Calculated properties

Task: estimate the ωB97M-V/SMD//B3LYP-D4 result for the second transition state in the aqueous cleavage of the Si-F bond of Si(SiH3)3-F (a cluster model of silicon after a halogen's etch) by OH⁻ (6 further explicit waters, etchant at 1 mol/L, associative path; at this point: Si-F breaks).
Answer: WBI of the Si–F bond to the leaving group 0.18, intrinsic atomic orbital (IAO) charge on the Si center 0.64 e and q_IAO(leaving F) -0.66 e

Q: What does ωB97M-V/SMD//B3LYP-D4 give for the first intermediate in the aqueous cleavage of the Si-F bond of Si(OH)F2-F by water (helped by HF) (3 further explicit waters, etchant at 1 mol/L, associative path; at this point: adduct)?
A: The WBI of the Si–F bond to the leaving group is 0.60, the intrinsic atomic orbital (IAO) charge on the Si center is 2.04 e and the q_IAO(leaving F) is -0.60 e.

Task: estimate the ωB97M-V/SMD//B3LYP-D4 result for the first transition state in the aqueous cleavage of the Si-F bond of Si(OH)3-F by OH⁻ (3 further explicit waters, etchant at 1 mol/L, associative path; at this point: Si-O forms and 2 H transfers).
Answer: WBI of the Si–F bond to the leaving group 0.53, intrinsic atomic orbital (IAO) charge on the Si center 1.93 e, q_IAO(leaving F) -0.65 e and Si-O Wiberg bond order (forming bond) 0.28

Q: What does ωB97M-V/SMD//B3LYP-D4 give for the intermediate in the aqueous cleavage of the Si-F bond of Si(OH)3-F by HO2⁻ (keeping its O-O bond) (3 further explicit waters, etchant at 1 mol/L, associative path; at this point: adduct)?
A: The WBI of the Si–F bond to the leaving group is 0.49, the intrinsic atomic orbital (IAO) charge on the Si center is 1.91 e and the q_IAO(leaving F) is -0.66 e.